DFT results

Hf (Fmm2) by r²SCAN → Hf 5d electron count per atom (filled states) 3.0, centroid of the occupied Hf 5d PDOS (E_F = 0) -1.55 eV